* 4H-SiC (P63mc), interstitial As, 4H polytype, neutral, 1 unpaired electron: r2SCAN meta-GGA d(As–Si) for the 2 closest Si atoms 2.19 Å, spring constant along the As–Si axis for each of the 2 nearest Si atoms 15.2 eV/Å², As–Si distance (3rd nearest Si atom) 2.20 Å, As–Si bond-stretching force constant k (3rd closest Si atom) 14.2 eV/Å², distance between As and its 4th closest Si neighbour 2.22 Å, As–Si stretching force constant for the 4th nearest Si atom 13.8 eV/Å²